| compound | space group | case | measured | functional | calculated minimum direct band gap [eV] |
|---|---|---|---|---|---|
| tetragonal CdSnO2 | P4mm, no. 99 | - | - | GGA-PBEsol | 1.042 |
| pyrochlore La2Ti2O7 | Fd-3m, no. 227 | +1% biaxial strain in the (110) plane | unstrained La2Ti2O7 (monoclinic perovskite, P21): band gap 3.8 eV | HSEsol | 4.305 |